Computed values

According to GGA-PBE, Nb5SiB2 (I4/mcm) has a net moment of 0.0 μB/atom.